DFT results

r2SCAN ΔSCF on r2SCAN+rVV10 geometries run on amorphous SiO2 with 4.1 F per nm², Cl atom (bonded to Si of the surface) of reacted BCl3 (split into BCl2 (on O) and Cl (on Si)), coverage 0.69 per nm² (remark: its lab check passed, but had no case like this; one small patch, and a learned potential made the glass; the surface is metastable, as it has a lower form; other products may be lower) finished: Cl 2p3/2 binding energy (referenced to the vacuum level of the adsorbate-free surface, calibrated to one measured line) = 206.05 eV
r2SCAN ΔSCF on r2SCAN+rVV10 geometries run on clean (010)-oriented NiSi surface (Pnma convention, b shorter than a and c), Cl atom (bonded to W) of intact adsorbed WOCl4, coverage 0.89 per nm² (remark: its lab check passed, but had no case like this; the thin slab distorts; the surface is metastable, as it has a lower form; at best metastable, as a reacted form is lower; a charge-transfer final state, so the main line may lie higher) finished: binding energy of the Cl 2p3/2 photoemission line (zero at the Fermi level, calibrated using one measured line) = 197.89 eV